EAM (force field) run on tetragonal Co₅NiCu (space group No. 107) finished: elastic tensor component C44 = 101.1 GPa, polycrystalline Poisson's ratio ν (Hill average) = 0.329, longitudinal wave speed c_L in a polycrystal = 5.369 km/s, polycrystalline shear wave velocity = 2.712 km/s, elastic Debye temperature θ_D = 404.5 K
HSEsol run on triclinic ordered CdS₀.₄Se₀.₄Te₀.₂ (space group No. 1) finished: hole eff. mass (directional harmonic avg.) = 0.312 m_0